{"formula": "monoclinic HfO₂", "case": "Sc-for-Hf substitution complexed with a C-for-O substitution (ScHf–CO), charge +2, spin 1/2, on the O site with 3 Hf at a mean 2.08 Å, about C1 symmetry, nucleus: O with 1 C at 1.42 Å and 3 Hf at 2.20 to 2.56 Å, 1.42 Å from the atom with the most spin", "xc": "DD-PBE0 on HSE06 geometries", "isotropic ¹⁷O hyperfine constant A_iso [MHz]": -8.39, "¹⁷O dipolar hyperfine coupling T (A∥ = a_iso + 2T) [MHz]": -13.7, "eQV_zz/h at the ¹⁷O nucleus [MHz]": -7.77, "spin density integrated over the atom's Voronoi cell [electrons]": 0.085}
{"formula": "corundum (Al₂O₃)", "case": "F-for-O substitution complexed with a Ca-for-Al substitution (FO–CaAl), charge -1, spin 1/2, about C1 symmetry, nucleus: O with 4 Al at 1.86 to 2.02 Å, 2.02 Å from the atom with the most spin", "xc": "HSE", "remark": "this charge is never the stable one", "isotropic ¹⁷O hyperfine constant A_iso [MHz]": -61.1, "¹⁷O dipolar hyperfine coupling T (A∥ = a_iso + 2T) [MHz]": -4.84, "eQV_zz/h at the ¹⁷O nucleus [MHz]": 2.37, "EFG asymmetry parameter η": 0.45, "spin density integrated over the atom's Voronoi cell [electrons]": 0.037, "s-orbital spin population in the atom's PAW sphere [electrons]": 0.006}
{"formula": "monoclinic ZrO₂", "sg": "P2₁/c", "case": "S-for-O substitution (SO), charge +1, spin 1/2, on the O site with 3 Zr at a mean 2.09 Å, about C1 symmetry, nucleus: O with 3 Zr at 2.08 to 2.16 Å, 2.6 Å from the atom with the most spin", "xc": "PBEsol on HSE06 geometries", "remark": "this charge is never the stable one", "isotropic ¹⁷O hyperfine constant A_iso [MHz]": -4.60, "¹⁷O dipolar hyperfine coupling T (A∥ = a_iso + 2T) [MHz]": -5.17, "eQV_zz/h at the ¹⁷O nucleus [MHz]": -1.06, "spin density integrated over the atom's Voronoi cell [electrons]": 0.033}